Calculated properties

* Dy5Si3B (P63/mcm): r2SCAN real part of the dielectric constant at a wavelength of 633 nm 3.3, imaginary part of the relative permittivity at 633 nm 15
* PdAu3In (Cmcm): r2SCAN incompressibility 141 GPa
* Ti6FeZn (I4/mmm): r2SCAN interband ε2 at 3 eV 18, interband ε2 at 5 eV 5.8
* NH4HS2O7 (P21/c): r2SCAN+rVV10 electron effective mass m* 0.62 m0
* K2NpSbTe4 (P2/m): HSE06 calculated band gap Eg 1.50 eV
* Sr5Si2N6 (C2/m): r2SCAN single-crystal elastic constant C44 34.6 GPa, single-crystal elastic constant C55 54.2 GPa, single-crystal elastic constant C66 20.2 GPa, single-crystal elastic constant C15 -3.9 GPa, single-crystal elastic constant C25 -25.9 GPa, single-crystal elastic constant C35 8.1 GPa
* Pt6Cu2B (Fm-3m): r2SCAN atomic volume 14.1 A^3/atom
* Ga3Bi2 (R-3c): r2SCAN+rVV10 dNN(Ga–Ga) 2.85 Å, nearest-neighbour Ga–Bi distance 2.93 Å
* Fe2NiPt (I4/mmm): r2SCAN absolute value of the spin moment μS at the Fe site (SOC included) 3.11 μB, absolute value of the spin moment μS at the Ni site (SOC included) 0.76 μB, absolute value of the spin moment μS at the Pt site (SOC included) 0.39 μB, net spin moment with SOC 7.04 μB per formula unit
* Ra2Fe(HP2O7)(P2O7) (P1): r2SCAN+U average Bader volume per Ra atom 28.4 Å3, average Bader volume per Fe atom 7.4 Å3, average Bader volume per H atom 1.2 Å3, average Bader volume per P atom 2.8 Å3, average Bader volume per O atom 15.6 Å3
* KYPaS4 (Imma): r2SCAN+rVV10 magnetisation μ0M 0.056 T
* gamma-Y2Si2O7: HSE06 calculated smallest direct band-gap energy Eg,dir 6.79 eV, calculated Eg^SOC 6.73 eV
* FePt2Zn (I4/mmm): r2SCAN spectral position of the reflectivity minimum 450 nm, dip reflectivity R_dip 53 %
* Sr2CuZn3Sn4 (P-4m2): r2SCAN real part of the dielectric constant at a wavelength of 633 nm 6.0, imaginary part of the relative permittivity at 633 nm 20
* MnNi2Zn2 (C2/m): r2SCAN formation energy per atom -0.20 eV atom⁻¹
* HfRhIr2 (P4/mmm): r2SCAN average partial charge on hafnium by Bader partitioning 1.87 e, average partial charge on rhodium by Bader partitioning -0.40 e, average partial charge on iridium by Bader partitioning -0.73 e
* C2H9BKN (P21/c): r2SCAN+rVV10 modulus of the boron nuclear quadrupole coupling e²Qq/h 0.246 MHz, frequency of the uppermost B NQR line 0.123 MHz, principal component of the electric field gradient at the nitrogen site -9.76 ×10²¹ V/m², electric field gradient asymmetry η at the nitrogen nucleus 0.50, modulus of the nitrogen nuclear quadrupole coupling e²Qq/h 4.82 MHz, frequency of the uppermost N NQR line 4.23 MHz
* PdAg6Zn10 (P-31m): r2SCAN hyperbolic spectral bandwidth Δ(ħω) 0.00 eV, absorptive part ε2 of the interband dielectric function averaged from 800 to 2500 nm 50
* CoSnF4 (P-1): r2SCAN+U electron effective mass along a direction 11° from [110] 34 m0
* YMg5Rh (Cmcm): r2SCAN 4d-projected electron count per Y site in the occupied bands 2.4, occupied Y 4d band centre relative to EF -1.90 eV, 4d-projected electron count per Rh site in the occupied bands 8.8, occupied Rh 4d band centre relative to EF -2.29 eV
* Sc3Ru2Rh (P4/mmm): r2SCAN reflectivity for light of wavelength 450 nm 38 %, reflectivity for light of wavelength 550 nm 41 %, reflectivity for light of wavelength 633 nm 38 %, reflectivity for light of wavelength 650 nm 38 %
* Y4Rh9Ge5 (R-3m): r2SCAN resistivity × MFP, worst axis 33.7 ×10⁻¹⁶ Ω m²
* wurtz-kesterite Ag2CdSnS4: r2SCAN+rVV10 4d-projected electron count per Ag site in the occupied bands 9.8, occupied Ag 4d band center relative to the valence band maximum -2.89 eV, 4d-projected electron count per Cd site in the occupied bands 10, occupied Cd 4d band center relative to the valence band maximum -8.20 eV, 5s-projected electron count per Sn site in the occupied bands 1.2, occupied Sn 5s band center relative to the valence band maximum -8.80 eV
* Mg8Mn (I4/mmm): r2SCAN reflectivity for light of wavelength 450 nm 85 %, reflectivity for light of wavelength 550 nm 84 %, reflectivity for light of wavelength 633 nm 84 %, reflectivity for light of wavelength 650 nm 84 %
* TiRhPdSn (I-4m2): r2SCAN volume dependence of the magnetic moment, ∂ln m/∂ln V 0.66, bulk modulus −V(∂P/∂V) 177 GPa
* KRhCdH6 (P312): r2SCAN valence-band separation Ev1 − Ev2 0.00 eV
* BaZnSi (Pmmm): r2SCAN resistivity × MFP, worst axis 59.5 ×10⁻¹⁶ Ω m²
* AlSe (R3m): r2SCAN+rVV10 valence-band separation Ev1 − Ev2 1.38 eV
* NaRaScSi2O7 (P21/m): r2SCAN atomic volume 13.7 A^3/atom
* Ca3Al4Si2 (C2/m): r2SCAN resistivity × MFP, worst axis 35.7 ×10⁻¹⁶ Ω m²
* La3AuIn3 (C2/m): r2SCAN N(EF) including spin-orbit coupling 0.61 per eV per atom
* Ba3B2Se6 (C2/m): r2SCAN+rVV10 nearest-neighbour B–Se distance 1.94 Å, nearest-neighbour Ba–Se distance 3.22 Å